compound & space group & theory & nearest neighbours (Hg–O) [Å] & nearest neighbours (K–O) [Å] \\
\hline
K2HgO2 & I4/mmm & r2SCAN & 1.97 & 2.64 \\